## hexagonal CeMgGa in P-62m, no. 189, (11-21) face
r²SCAN results
γ_surf: 1.0 J/m^2

## cubic YHg in Pm-3m, no. 221, (111) face
r²SCAN results
γ_surf: 1.1 J/m^2

## MoBe in Cmcm, (021) surface
r²SCAN results
γ_surf: 3.4 J/m^2

## hcp Ru in P63/mmc, (0001) surface
r²SCAN results
γ_surf: 2.8 J/m^2

## hexagonal ThRu₃B₂ in P6/mmm, no. 191, (11-21) face
r²SCAN results
γ_surf: 2.1 J/m^2

## cubic La₃Tl in Pm-3m, no. 221, (111) face
r²SCAN results
γ_surf: 0.8 J/m^2

## L10 VIr, (100) face
r²SCAN results
γ_surf: 2.9 J/m^2

## alpha-quartz BeF₂, (10-10) face
r²SCAN results
γ_surf: 0.9 J/m^2

## VWMo in Fmm2, (010) surface
r²SCAN results
γ_surf: 3.2 J/m^2

## NiAs-type PdSb, (10-11) face
r²SCAN results
γ_surf: 0.8 J/m^2

## tetragonal Nb₄Al in I4/mmm, no. 139, (105) face
r²SCAN results
γ_surf: 2.2 J/m^2

## rhombohedral Th₂Ru₃Os₃B₂ in R-3m, no. 166, (10-11) face
r²SCAN results
γ_surf: 2.5 J/m^2